Computed values

| Compound | Space group | Case | Theory | Remark | Result |
|---|---|---|---|---|---|
| ScAlCl6 | R-3 | Hg substituting for Al, 1 in 4 | GGA-PBEsol | - | total spin magnetic moment of the cell 0.909 Bohr magnetons; largest local spin magnetic moment μ_spin 0.066 Bohr magnetons |
| NiFe | P-6m2 | neutral Ni-on-Fe antisite, 36-atom cell | GGA-PBEsol | doubtful | total spin magnetic moment of the cell 54.38 Bohr magnetons |